First-principles data

With PBEsol, we obtain for Mo (space group Im-3m) (in tension along [111], other stresses relaxed) a true tensile stress (at 15% tensile strain) of 25.9 GPa, a true tensile stress (at 17.5% tensile strain) of 28.5 GPa and a true tensile stress (at 20% tensile strain) of 30.7 GPa.

With RPBE, we obtain for hexagonal GaN (space group P6₃mc, hexagonal) (wurtzite, uniaxial tension along [21̄1̄0], all other stress components relaxed) a true tensile stress (at 1% tensile strain) of 2.62 GPa, a true tensile stress (at 2.5% tensile strain) of 6.29 GPa, a true tensile stress (at 5% tensile strain) of 11.9 GPa, a true tensile stress (at 7.5% tensile strain) of 16.9 GPa, a true tensile stress (at 10% tensile strain) of 21.1 GPa and a true tensile stress (at 12.5% tensile strain) of 24.6 GPa.

Calculations on cubic InP (space group F4̄3m, cubic) (relaxed [111] tensile loading at a fixed hydrostatic pressure of 8 GPa, with the pressurized crystal as the stress and strain reference) with PBEsol yield a true tensile stress (at 30% tensile strain) of 19.7 GPa.

Calculations on an ordered alloy with Ge on 1 of 8 Si sites in Si (space group Fd3̄m, cubic) (cell formula Si₇Ge, SG P4̄3m, charge 0, tensile axis [111], other σij = 0) with RPBE yield a true tensile stress (at 1% tensile strain) of 1.66 GPa, a true tensile stress (at 2.5% tensile strain) of 4.05 GPa, a true tensile stress (at 5% tensile strain) of 7.74 GPa, a true tensile stress (at 7.5% tensile strain) of 11.0 GPa, a true tensile stress (at 10% tensile strain) of 13.7 GPa and a true tensile stress (at 12.5% tensile strain) of 15.7 GPa.

Calculations on Al3Sc (space group Pm-3m) (L12 structure, in tension along [111], other stresses relaxed) with r²SCAN yield a true tensile stress (at 15% tensile strain) of 15.8 GPa, a true tensile stress (at 17.5% tensile strain) of 16.2 GPa, a true tensile stress (at 20% tensile strain) of 16.2 GPa, a true tensile stress (at 22.5% tensile strain) of 16.1 GPa and a true tensile stress (at 25% tensile strain) of 15.9 GPa.

Calculations on rhombohedral Al₂O₃ (space group R3̄c, rhombohedral) (corundum lattice, loaded perpendicular to (0001) at constant lateral cell dimensions) with RPBE (remark: past the first instability in r2SCAN) yield a true tensile stress (at 21% tensile strain) of 43.8 GPa.

With RPBE, we obtain for hexagonal AlN (space group P6₃mc, hexagonal) (wurtzite phase, tensile loading along [21̄1̄0] at a fixed pressure of −2 GPa, remaining stresses relaxed, stress and strain measured from the hydrostatically loaded crystal) a true tensile stress (at 1% tensile strain) of 3.01 GPa, a true tensile stress (at 2.5% tensile strain) of 7.29 GPa, a true tensile stress (at 5% tensile strain) of 13.7 GPa, a true tensile stress (at 7.5% tensile strain) of 19.3 GPa, a true tensile stress (at 10% tensile strain) of 24.2 GPa and a true tensile stress (at 12.5% tensile strain) of 28.2 GPa.

With rev-vdW-DF2, we obtain for C (space group P63/mmc) (graphitic structure, in tension along [2-1-10], other stresses relaxed) a true tensile stress (at 27.5% tensile strain) of 116.0 GPa, a true tensile stress (at 30% tensile strain) of 116.2 GPa, a true tensile stress (at 32.5% tensile strain) of 115.2 GPa, a true tensile stress (at 35% tensile strain) of 114.4 GPa and a true tensile stress (at 37.5% tensile strain) of 113.2 GPa.

Calculations on cubic CoSi₂ (space group Fm3̄m, cubic) (fluorite-type structure, in uniaxial strain normal to (111), lateral lattice held) with PBEsol yield a true tensile stress (at 1.2% tensile strain) of 3.72 GPa, a true tensile stress (at 3% tensile strain) of 8.68 GPa, a true tensile stress (at 6% tensile strain) of 15.5 GPa, a true tensile stress (at 9% tensile strain) of 19.3 GPa, a true tensile stress (at 12% tensile strain) of 21.8 GPa and a true tensile stress (at 15% tensile strain) of 25.2 GPa.

Calculations on cubic TaN (space group Fm3̄m, cubic) (tensile loading in the [111] direction, uniaxial stress state) with r²SCAN (remark: in r2SCAN the structure is unstable, or nearly so, even before it's strained) yield a true tensile stress (at 60% tensile strain) of 101.6 GPa.

With r²SCAN, we obtain for SiO2 (space group P3121) (α-quartz structure, in tension along [0001], other stresses relaxed) a true tensile stress (at 42.5% tensile strain) of 73.6 GPa and a true tensile stress (at 45% tensile strain) of 78.4 GPa.

Calculations on an ordered alloy with P on 1 of 4 As sites in GaAs (space group F4̄3m, cubic) (cell formula Ga₄As₃P, SG P4̄3m, charge 0, tensile axis [111], other σij = 0) with r²SCAN yield a true tensile stress (at 15% tensile strain) of 13.9 GPa and a true tensile stress (at 17.5% tensile strain) of 13.4 GPa.

Calculations on tetragonal MoSi₂ (space group I4/mmm, tetragonal) (C11b, uniaxial tension along [100] superimposed on a constant 4 GPa hydrostatic pressure, remaining stresses relaxed, stress and strain zeroed at the hydrostatic state) with RPBE yield a true tensile stress (at 1% tensile strain) of 3.57 GPa, a true tensile stress (at 2.5% tensile strain) of 8.64 GPa, a true tensile stress (at 5% tensile strain) of 16.3 GPa, a true tensile stress (at 7.5% tensile strain) of 22.9 GPa, a true tensile stress (at 10% tensile strain) of 28.6 GPa and a true tensile stress (at 12.5% tensile strain) of 33.2 GPa.

Calculations on LiTaO3 (space group R3c) (LiNbO3-type structure, in tension along [2-1-10], other stresses relaxed) with RPBE yield a true tensile stress (at 1% tensile strain) of 1.73 GPa, a true tensile stress (at 2.5% tensile strain) of 4.16 GPa, a true tensile stress (at 5% tensile strain) of 7.13 GPa, a true tensile stress (at 5.6% tensile strain) of 7.43 GPa, a true tensile stress (at 6.2% tensile strain) of 7.53 GPa and a true tensile stress (at 6.8% tensile strain) of 7.56 GPa.

Calculations on TiSi2 (space group Fddd) (C54 structure, axes b < a < c, in uniaxial strain normal to (100), lateral lattice held) with PBEsol yield a true tensile stress (at 1.2% tensile strain) of 3.86 GPa, a true tensile stress (at 3% tensile strain) of 8.96 GPa, a true tensile stress (at 6% tensile strain) of 15.6 GPa, a true tensile stress (at 9% tensile strain) of 20.5 GPa, a true tensile stress (at 12% tensile strain) of 23.7 GPa and a true tensile stress (at 13.7% tensile strain) of 24.3 GPa.

Calculations on cubic Ir (space group Fm3̄m, cubic) (uniaxial tension along [111] superimposed on a constant hydrostatic tensile stress of 2 GPa, other stress components relaxed, stress and strain relative to the hydrostatic state) with PBEsol yield a true tensile stress (at 1% tensile strain) of 6.46 GPa, a true tensile stress (at 2.5% tensile strain) of 15.2 GPa and a true tensile stress (at 5% tensile strain) of 27.6 GPa.

With r²SCAN, we obtain for Si3N4 (space group P63/m) (β-Si3N4-type structure, in tension along [10-11], other stresses relaxed) a true tensile stress (at 1% tensile strain) of 3.34 GPa, a true tensile stress (at 2.5% tensile strain) of 8.44 GPa, a true tensile stress (at 5% tensile strain) of 17.0 GPa, a true tensile stress (at 7.5% tensile strain) of 25.5 GPa, a true tensile stress (at 10% tensile strain) of 33.8 GPa and a true tensile stress (at 12.5% tensile strain) of 41.6 GPa.

With PBEsol, we obtain for Ga2O3 (space group C2/m) (β-gallia-type structure, axes b < c < a, β = 104°, in tension along [101], other stresses relaxed) a true tensile stress (at 1% tensile strain) of 1.23 GPa, a true tensile stress (at 2.5% tensile strain) of 3.15 GPa, a true tensile stress (at 5% tensile strain) of 6.24 GPa, a true tensile stress (at 7.5% tensile strain) of 9.05 GPa, a true tensile stress (at 10% tensile strain) of 11.3 GPa and a true tensile stress (at 11.3% tensile strain) of 11.8 GPa.

With r²SCAN, we obtain for tetragonal TaAl₃ (space group I4/mmm, tetragonal) (D022 structure, in tension along [001], other stresses relaxed) a true tensile stress (at 1% tensile strain) of 2.80 GPa, a true tensile stress (at 2.5% tensile strain) of 6.78 GPa, a true tensile stress (at 5% tensile strain) of 12.8 GPa, a true tensile stress (at 7.5% tensile strain) of 18.1 GPa, a true tensile stress (at 10% tensile strain) of 22.6 GPa and a true tensile stress (at 12.5% tensile strain) of 26.2 GPa.

With PBEsol, we obtain for hexagonal Ru (space group P6₃/mmc, hexagonal) (tensile loading in the [101̄1] direction, uniaxial stress state) a true tensile stress (at 10.6% tensile strain) of 30.1 GPa, a true tensile stress (at 11.2% tensile strain) of 27.1 GPa and a true tensile stress (at 12.5% tensile strain) of -23.7 GPa.

Calculations on cubic Ge (space group Fd3̄m, cubic) (relaxed [111] tensile loading at a fixed hydrostatic pressure of 8 GPa, with the pressurized crystal as the stress and strain reference) with PBEsol yield a true tensile stress (at 15% tensile strain) of 18.4 GPa, a true tensile stress (at 17.5% tensile strain) of 19.0 GPa, a true tensile stress (at 18.7% tensile strain) of 19.0 GPa, a true tensile stress (at 20% tensile strain) of 19.0 GPa, a true tensile stress (at 21.2% tensile strain) of 18.5 GPa and a true tensile stress (at 22.5% tensile strain) of 17.7 GPa.

With r²SCAN, we obtain for Ru2Al3 (space group I4/mmm) (Os2Al3-type structure, in tension along [001], other stresses relaxed) a true tensile stress (at 15% tensile strain) of 17.6 GPa, a true tensile stress (at 16.2% tensile strain) of 17.6 GPa, a true tensile stress (at 17.5% tensile strain) of 17.6 GPa and a true tensile stress (at 20% tensile strain) of 16.5 GPa.

With RPBE, we obtain for cubic Cu (space group Fm3̄m, cubic) (relaxed [111] tensile loading at a fixed hydrostatic pressure of 4 GPa, with the pressurized crystal as the stress and strain reference) (remark: past the first instability in r2SCAN) a true tensile stress (at 27.5% tensile strain) of 22.2 GPa and a true tensile stress (at 30% tensile strain) of 21.3 GPa.

With RPBE, we obtain for cubic TiN (space group Fm3̄m, cubic) (tensile loading in the [221] direction, uniaxial stress state) (remark: past the first instability in r2SCAN) a true tensile stress (at 15% tensile strain) of 44.1 GPa, a true tensile stress (at 17.5% tensile strain) of 46.9 GPa, a true tensile stress (at 20% tensile strain) of 48.7 GPa, a true tensile stress (at 22.5% tensile strain) of 50.3 GPa, a true tensile stress (at 25% tensile strain) of 51.1 GPa and a true tensile stress (at 27.5% tensile strain) of 51.7 GPa.